Computed values

Calculations on H-substituted tetragonal MoSi2(112) (Si-terminated, one Si → H, site depth 4.4 Å) (H sitting off-center within the vacancy, E_f of the vacancy included) with r2SCAN+rVV10 on rescaled rev-vdW-DF2 geometries (remark: the same calculation in rev-vdW-DF2 missed its lab check on pure metals) yield a substitution energy (H taken from gaseous ½ H2, Si returned to solid Si) of 2.43 eV.